DFT results

YNiO3 [Pnma], (001) surface, 10.3 Å film by DFT-PBEsol → DOS near E_F (about ±0.2 eV) 0.396 states/eV per atom, DOS spin polarization near E_F -11.79 %, maximum site-projected spin moment 0.582 Bohr magnetons
ordered InGa₀.₅Al₀.₅Se₃ (0 0 1) surface [C2/c], 5.3 Å film by DFT-r2SCAN → γ_surf 0.2 J/m^2